Sr2TiNbS6 (P4/mmm, No. 123); r²SCAN (remark: doubtful: it includes the strain energy of another functional's geometry); enthalpy of formation: -1.67 eV atom⁻¹